First-principles data

compound; symmetry; theory; calculated least direct gap [eV]
SrLaVO4; I4mm; HSE06; 1.99